First-principles data

bcc Mo(110) / Pmmn Cu3Al(100) junction, written bottom/top, 10:3 surface unit cells matched, mismatch strain up to 1.1%, each crystal twisted by 5° from the previous one (close-packed rows) by r2SCAN meta-GGA (remark: this method missed its lab check; an idealized interface) => work of adhesion between bottom Mo and top Cu₃Al 3.68 J m⁻²